## ordered Sn0.3125Ge0.4375Si0.25 (space group P3m1, no. 156), Sb_Sn center (next to 3 Si and 1 Sn), on 1 of 15 sublattice sites
r2SCAN+rVV10 results
ΔE_sub: 0.80 eV

## Ca2RhIr3Sn4 intermetallic (space group C222, no. 21), Pb_Sn center (site 2 of 3), on 1 of 12 sublattice sites
DFT (PBEsol) results
ΔE_sub: 1.11 eV

## Ni6SiS2 (space group I4mm, no. 107), Ga_Si center, on 1 of 4 sublattice sites
hybrid DFT (HSE06) results
remark: doubtful: the cells may differ in a second way, such as a distortion that only some of them made, so their differences needn't come from the stated change
ΔE_sub: 0.20 eV

## magnesium niobium oxide Mg3Nb6O11 (space group P-3m1, no. 164), Al_Mg center (6-fold site), on 1 of 6 sublattice sites
PET-OMAD-S+D3(BJ) (machine-learned potential) results
ΔE_sub: 0.15 eV